Simulation summary

Task: estimate the DFT (r2SCAN) result for sodium titanium chromium fluoride (Na6Ti2CrF18) (P321).
Answer: net magnetization 0.1 μB/atom

Q: What does PBE+U give for lithium cobalt rhenium oxide (LiCoRe2O8) (C2/c)?
A: The net magnetization is 0.2 μB/atom.

Task: estimate the DFT (PBEsol) result for MoLa2N2O2 (P-6m2) (at p = 5 GPa).
Answer: net magnetization 0.1 μB/atom

Q: What does DFT (PBEsol) give for scandium bismuth iron oxide (ScBi2FeO6) (R3) (uniaxial [0001] strain of +2.4%, laterally clamped)?
A: The net magnetization is 0.5 μB/atom.